compound & space group & method & states at the Fermi level [per eV per atom] \\
\hline
In$_2$Ag & I4$_1$/amd, No. 141 & r²SCAN & 0.37 \\
PtSr$_2$Ge & P2$_1$/m, No. 11 & r²SCAN & 0.25 \\
RhNbMnSe$_4$ & Cm, No. 8 & r²SCAN & 0.26 \\
PaRuP & P-6m2 & r²SCAN & 0.48 \\
InPdPt$_2$ & I$\bar{4}$m2, No. 119 & r²SCAN & 0.51 \\
La2YB10O19 & C2 & r²SCAN & 0.18 \\
CuCaGe & P$\bar{6}$m2, No. 187 & r²SCAN & 0.36 \\
In$_2$Ni$_4$ZrHf & P$\bar{6}$m2, No. 187 & r²SCAN & 0.60 \\